Simulation summary

r²SCAN predicts that a neutral scandium-site vacancy in Sc2TeS [P6_3/mmc, No. 194] (32-atom cell, μ_i = μ_i(pure element)) has an E_form of 1.48 eV. SevenNet-l3i5 (machine-learned potential) gives a neutral Sb-on-As antisite (site 2 of 3) in In8PAs3Sb4 [R3m] (48-atom cell, from the pure elements) an E_form of 0.13 eV. SOGGA predicts that the neutral nitrogen interstitial in Sn12LaCa3 [P4/mmm, No. 123] (32-atom cell, μ_i = μ_i(pure element)) (remark: doubtful: it includes the strain energy of another functional's geometry) has an E_form of 0.70 eV. r²SCAN predicts that a neutral ytterbium-site vacancy in Cd2YbSb2 [P-3m1, No. 164] (30-atom cell, μ_i = μ_i(pure element)) has an E_form of 3.61 eV. PET-OMAD-S (machine-learned potential) predicts that a neutral magnesium-site vacancy (next to 3 Au, 5 Ca and 4 Mg) in GaAu2Mg3Ca2 [Cm, No. 8] (48-atom cell, μ_i = μ_i(pure element)) has an E_form of 1.33 eV. rSCAN predicts that a neutral S-on-Mo antisite in a sheet of WMoS4 (24-atom cell, from the pure elements) (remark: doubtful: it includes the strain energy of another functional's geometry) has an E_form of 6.75 eV. MACE-MPA-0 (machine-learned potential) predicts that a neutral rhodium antisite on the hafnium site in In3Rh2Hf3 [P31m, No. 157] (48-atom cell, μ_i = μ_i(pure element)) has an E_form of 1.04 eV. MS0 gives a neutral tin antisite on the lead site (site 3 of 4) in Sn3Pb4S7 [Cm, No. 8] (42-atom cell, μ_i = μ_i(pure element)) (remark: doubtful: it includes the strain energy of another functional's geometry) an E_form of 0.36 eV. PBEsol predicts that a neutral Cd-on-Hg antisite (site 2 of 3) in CdHgSe2 [P3m1] (36-atom cell, from the pure elements) has an E_form of -0.73 eV. PBEsol gives the neutral oxygen interstitial in Al4NiCo3 [P4/mmm, No. 123] (32-atom cell, μ_i = μ_i(pure element)) an E_form of -0.12 eV. r2SCAN+D3(BJ)-ATM gives a neutral phosphorus-site vacancy (site 3 of 4) in In2PAs [P3m1, No. 156] (48-atom cell, μ_i = μ_i(pure element)) an E_form of 2.91 eV. MACE-MPA-0 (machine-learned potential) predicts that a neutral Ni vacancy in Fe3NiSi4 [R3] (32-atom cell, from the pure elements) has an E_form of 1.43 eV. PET-OMat-S (machine-learned potential) gives a neutral hydrogen-site vacancy (6-fold site) in Rb5H3Cl2 [C2/m, No. 12] (30-atom cell, μ_i = μ_i(pure element)) an E_form of 0.86 eV. PBEsol predicts that a neutral nickel-site vacancy (site 4 of 4) in Ni9PtMn2 [Cmmm, No. 65] (24-atom cell, μ_i = μ_i(pure element)) has an E_form of 1.64 eV. LDA predicts that a neutral silver-site vacancy in silver gallium telluride [P-4m2, No. 115] (32-atom cell, μ_i = μ_i(pure element)) has an E_form of -0.04 eV. r²SCAN gives a neutral phosphorus antisite on the antimony site (site 6 of 6) in Ga2In2PSb3 [Cm, No. 8] (48-atom cell, μ_i = μ_i(pure element)) an E_form of -0.02 eV. PET-OMat-S (machine-learned potential) predicts that a neutral Y-on-Mg antisite in MgY2S4 [Cmc21] (28-atom cell, from the pure elements) has an E_form of -1.43 eV. PET-OMat-S (machine-learned potential) gives a neutral arsenic antisite on the indium site (site 2 of 4) in Ga2In2PAs3 [Pm, No. 6] (32-atom cell, μ_i = μ_i(pure element)) an E_form of 1.40 eV. PBEsol gives a neutral Hf-on-Al antisite (site 2 of 3) in HfRh6Al5 [C2/m] (36-atom cell, from the pure elements) an E_form of 0.79 eV. r2SCAN+rVV10 predicts that a neutral sulfur antisite on the tin site (site 3 of 3) in Sn3GeSSe7 [P3m1, No. 156] (48-atom cell, μ_i = μ_i(pure element)) (remark: doubtful: it includes the strain energy of another functional's geometry) has an E_form of 2.53 eV. r²SCAN gives a neutral tin-site vacancy (next to 3 Ge and 1 Sn) in Sn2GeSi [P-6m2, No. 187] (32-atom cell, μ_i = μ_i(pure element)) an E_form of 2.74 eV. r2SCAN+rVV10 gives a neutral nickel antisite on the iridium site in NiRhIrHf [Pmmm, No. 47] (32-atom cell, μ_i = μ_i(pure element)) an E_form of 0.46 eV. PBEsol predicts that a neutral lanthanum-site vacancy in B2 TlLa (32-site supercell, μ_La at the La-rich limit) has an E_form of 1.67 eV. r2SCAN+SOC predicts that a neutral Te vacancy (site 1 of 4) in Cd3ZnTe4 [Pmc21] (32-atom cell, from the pure elements) (remark: doubtful: it includes the strain energy of another functional's geometry) has an E_form of 2.79 eV. r2SCAN+D3(BJ) gives a neutral S vacancy (site 4 of 4) in TaMoS4 [R3m] (24-atom cell, from the pure elements) an E_form of 3.63 eV. SOGGA predicts that a neutral S interstitial in Sc3SiS2 [Immm] (30-atom cell, from the pure elements) (remark: doubtful: it includes the strain energy of another functional's geometry) has an E_form of 0.88 eV. LDA gives a neutral yttrium-site vacancy (site 2 of 3) in Y5SiSe5 [P-1, No. 2] (33-atom cell, μ_i = μ_i(pure element)) (remark: doubtful: it includes the strain energy of another functional's geometry) an E_form of 4.13 eV. AM05 predicts that a neutral copper interstitial in kaliochalcite (KH3Cu2S2O10) (36-atom cell, μ_i = μ_i(pure element)) (remark: doubtful: it includes the strain energy of another functional's geometry) has an E_form of 1.08 eV. HSE06 predicts that a neutral selenium antisite on the tellurium site in PtZrSe2Te2 [P-3m1, No. 164] (24-atom cell, μ_i = μ_i(pure element)) (remark: doubtful: it includes the strain energy of another functional's geometry) has an E_form of -0.04 eV. vdW-DF-cx gives a neutral aluminum interstitial in AlRh4La2Ge3 [P-4m2, No. 115] (30-atom cell, μ_i = μ_i(pure element)) (remark: doubtful: it includes the strain energy of another functional's geometry) an E_form of 1.68 eV. MACE-MPA-0 (machine-learned potential) gives a neutral gallium antisite on the indium site in Ga3InN4 [Pmm2, No. 25] (32-atom cell, μ_i = μ_i(pure element)) an E_form of -1.20 eV. TM predicts that a neutral yttrium-site vacancy (site 1 of 2) in Y4SrSe5 [R-3m, No. 166] (30-atom cell, μ_i = μ_i(pure element)) (remark: doubtful: it includes the strain energy of another functional's geometry) has an E_form of 1.03 eV.